First-principles data

compound, space group, functional, computed band gap [eV]
trigonal CeAgKCl6, P-31c, r2SCAN+rVV10, 0.8
hexagonal InLaS2, P63/mmc, HSE06, 1.9
low-temperature GaLiSi2O6 clinopyroxene, -, HSE06, 6.6
cubic AlCr4Nb, F-43m, r²SCAN, 0.0